First-principles data

Crystal & Space group & System & Theory & Result \\
\hline
Ge3Si7 & Cm & +3% shear strain between [001] and [010] & LDA & strain energy E$_s$ 3.139 meV atom⁻¹; shearing stress (τ) 1.645 GPa \\
LaO$_3$Y & P3m1 & biaxial ε$_∥$ = +1%, (0001) plane & PBE & strain energy E$_s$ 2.269 meV atom⁻¹; mean in-plane normal stress in the tension-positive convention 2.374 GPa \\
As$_2$In$_4$NP & Pm & +2.4% uniaxial deformation along [010] & PBEsol+D3 & strain energy E$_s$ 3.417 meV atom⁻¹; uniaxial stress (tension positive) 1.873 GPa \\
ordered Sn$_{0.2}$Si$_{0.3}$Ge$_{0.5}$ & I$\bar{4}$m2 & biaxial ε$_∥$ = +1.5%, (100) plane & MACE-MPA-0 (machine-learned potential) & strain energy E$_s$ 3.769 meV atom⁻¹; mean in-plane normal stress in the tension-positive convention 1.617 GPa \\
BiBr$_6$In & - & nanosheet, +1.2% in-plane biaxial strain & LDA & strain energy E$_s$ 0.979 meV atom⁻¹; average in-plane stress σ$_{2D}$ (+ tensile, − compressive) 0.243 N/m \\
C$_2$SbV & - & nanosheet, -1.2% in-plane biaxial strain & PBEsol & strain energy E$_s$ 5.254 meV atom⁻¹; average in-plane stress σ$_{2D}$ (+ tensile, − compressive) -2.913 N/m \\
Cu$_2$S$_4$W & - & nanosheet, +2% in-plane biaxial strain & PET-OMat-S (machine-learned potential) & strain energy E$_s$ 5.985 meV atom⁻¹; average in-plane stress σ$_{2D}$ (+ tensile, − compressive) 1.079 N/m \\
CuGaSeTe & Cc & ε$_{biax}$ = +2% in the (100) plane, all other strains zero & PET-OMAD-S (machine-learned potential) & strain energy E$_s$ 8.149 meV atom⁻¹; mean in-plane normal stress in the tension-positive convention 2.582 GPa \\
HfSeTe & - & nanosheet, +1.2% in-plane biaxial strain & PET-OMAD-S (machine-learned potential) & strain energy E$_s$ 2.151 meV atom⁻¹; average in-plane stress σ$_{2D}$ (+ tensile, − compressive) 0.683 N/m \\
ordered Mo$_{0.75}$W$_{0.25}$S$_2$ & Imm2 & biaxial ε$_∥$ = +0.5%, (010) plane & PET-OMAD-S+D3(BJ) (machine-learned potential) & strain energy E$_s$ 0.766 meV atom⁻¹; mean in-plane normal stress in the tension-positive convention 1.495 GPa \\
AlO$_7$ScSi$_2$ & C2 & biaxial ε$_∥$ = +1.5%, (100) plane & rigid-ion Morse (force field) & strain energy E$_s$ 4.365 meV atom⁻¹; mean in-plane normal stress in the tension-positive convention 4.356 GPa \\
Co$_3$GePtSi$_3$ & R3 & ε$_{biax}$ = +2.4% in the (0001) plane, all other strains zero & PET-MAD-S 1.6 (machine-learned potential) & strain energy E$_s$ 13.59 meV atom⁻¹; mean in-plane normal stress in the tension-positive convention 6.807 GPa \\
BaO$_6$SrTi$_2$ & P4/mmm & +1% uniaxial deformation along [110] & rigid-ion Morse (force field) & strain energy E$_s$ 0.539 meV atom⁻¹; uniaxial stress (tension positive) 1.375 GPa \\
N$_6$Nb$_3$Ta$_2$V & P3m1 & +2% uniaxial deformation along [1$\bar{1}$00] & PBEsol & strain energy E$_s$ 6.412 meV atom⁻¹; uniaxial stress (tension positive) 10.39 GPa \\
ordered Ba$_{0.75}$Sr$_{0.25}$Si$_2$ & R32 & biaxial ε$_∥$ = -0.8%, (11$\bar{2}$0) plane & PBEsol & strain energy E$_s$ 1.323 meV atom⁻¹; mean in-plane normal stress in the tension-positive convention -1.067 GPa \\
2H-S$_2$Sn & - & biaxial ε$_∥$ = +1%, (0001) plane & PET-OMAD-S+D3(BJ) (machine-learned potential) & strain energy E$_s$ 1.899 meV atom⁻¹; mean in-plane normal stress in the tension-positive convention 1.402 GPa \\
Co$_3$Fe$_5$ & Cmmm & biaxial ε$_∥$ = -1.5%, (001) plane & MEAM (force field) & strain energy E$_s$ 5.969 meV atom⁻¹; mean in-plane normal stress in the tension-positive convention -5.730 GPa \\
BiSbSeTe$_2$ & Cm & ε$_{biax}$ = +3% in the (001) plane, all other strains zero & PET-OMat-S+D3(BJ) (machine-learned potential) & strain energy E$_s$ 11.78 meV atom⁻¹; mean in-plane normal stress in the tension-positive convention 1.728 GPa \\
AlBaHSi & P3m1 & biaxial ε$_∥$ = +2%, (10$\bar{1}$0) plane & PBEsol & strain energy E$_s$ 4.799 meV atom⁻¹; mean in-plane normal stress in the tension-positive convention 1.975 GPa \\
half-Heusler BiDyPt & - & ε$_{biax}$ = +3.6% in the (001) plane, all other strains zero & MACE-MPA-0 (machine-learned potential) & strain energy E$_s$ 38.81 meV atom⁻¹; mean in-plane normal stress in the tension-positive convention 6.088 GPa \\
HfS$_2$Se$_2$Zr & Pm & +2.4% strain along the [010] axis, no transverse cell relaxation & PBE+D3(BJ) & strain energy E$_s$ 5.013 meV atom⁻¹; uniaxial stress (tension positive) 2.927 GPa \\
Ge$_2$N$_8$SiSn$_3$ & C2/m & +1% uniaxial deformation along [001] & PET-OMat-S (machine-learned potential) & strain energy E$_s$ 1.110 meV atom⁻¹; uniaxial stress (tension positive) 3.127 GPa \\
ordered Zr$_{0.5}$Ti$_{0.5}$N & P3m1 & biaxial ε$_∥$ = +1%, (0001) plane & PET-OMAD-S (machine-learned potential) & strain energy E$_s$ 2.509 meV atom⁻¹; mean in-plane normal stress in the tension-positive convention 3.765 GPa \\
InGaPAs & P-4m2 & +0.75% biaxial strain in the (001) plane & GFN1-xTB (tight binding) & strain energy E$_s$ 0.669 meV atom⁻¹; mean in-plane normal stress in the tension-positive convention 0.576 GPa \\